Simulation summary

crystal	symmetry	system	method	remark	result
4H-SiC	-	Be-for-C substitution, 4H polytype, charge -2, on the C site with 4 Si at 1.89 Å, atom: Be with 4 Si at 1.95 Å, part of the defect	DFT-r2SCAN	metastable, as the same atoms form a lower defect	ground-state q_Bader(Be) 1.30 e
cubic Ni3Si	Pm-3m	Be-for-Si substitution	DFT-r2SCAN	-	net Bader charge of beryllium 1.52 e; Be site moment, m(Be) 0.02 μB; relaxation volume -2.1 Å3; minimum Be-Ni distance 2.44 Å
hexagonal TaB2	P6/mmm	Be diffusing by the vacancy mechanism, on Ta's site, paired with a vacancy of Ta	DFT-r2SCAN	-	q_Bader(Be) at the transition state 1.56 e; m_Be at the TS 0 μB; V_rel (saddle point) -0.8 Å3; d_min(Be-B) at the TS 2.01 Å; d_min(Be-Ta) at the TS 2.47 Å
β-Ga2O3	C2/m	Be-for-Ga substitution neighboring a Zr-for-Ga substitution, charge 0, on the Ga site with 4 O at 1.84 to 1.87 Å and the Ga site with 6 O at 1.94 to 2.08 Å, atom: Be with 4 O at 1.62 to 1.74 Å, part of the defect	DFT-r2SCAN	-	ground-state q_Bader(Be) 1.75 e
orthorhombic ZrSi2	Cmcm	interstitial Be (Be_{i}) diffusion, axes c < a < b	DFT-r2SCAN	-	q_Bader(Be) at the transition state 1.15 e; m_Be at the TS 0 μB; V_rel (saddle point) 11.6 Å3; d_min(Be-Si) at the TS 2.18 Å; d_min(Be-Zr) at the TS 2.63 Å